Crystal  System  Theory  Remark  Transition-state level on the energy profile, with the gas-phase reactant as zero [eV]
reaction N2H4* → 2 NH2* on Ru(0001) precovered with 1.9 (MeCp) per nm²  slab area 1.59 × 10⁻¹⁴ cm² per cell  r2SCAN+rVV10//rev-vdW-DF2  the same calculation in rev-vdW-DF2 missed its lab check on clean surfaces' barriers; any barrier to entering the layer is left out  -0.87
reaction MoCp2Cl2* → Mo(cyclo[CCHCHCHCH])CpCl2* + H* on Mo(110) precovered with 3.4 C2H5 per nm²  slab area 1.75 × 10⁻¹⁴ cm² per cell  RPBE//rev-vdW-DF2  any barrier to entering the layer is left out; further bonds break past the saddle  0.52
reaction Ir(EtCp)(chd)* → Ir(cyclo[C(CHCH3)CHCHCHCH])(chd)* + H* on Ir(211) precovered with 5.5 H per nm²  1.82 nm² cell, chd: 1,3-cyclohexadiene  RPBE//rev-vdW-DF2  -  0.58
reaction Rh(C2H4)2(Cp)* → Rh(C2H4)2* + (Cp)* on Rh(111) precovered with 5.1 H per nm²  slab area 1.57 × 10⁻¹⁴ cm² per cell  RPBE//rev-vdW-DF2  the path may rise further; any barrier to entering the layer is left out; only an estimate, as no saddle converged  1.37